Simulation summary

When Pt3Ni5Fe4 [P-1] is calculated with DFT (r2SCAN), the N_3d(EF) of Fe in states/(eV·Fe atom) is 0.69, the N_3d(EF) of Ni in states/(eV·Ni atom) is 0.77 and the N_5d(EF) of Pt in states/(eV·Pt atom) is 0.33.
When AlFe [Imma] is calculated with DFT (r2SCAN), the N_3d(EF) of Fe in states/(eV·Fe atom) is 0.60 and the N_3p(EF) of Al in states/(eV·Al atom) is 0.12.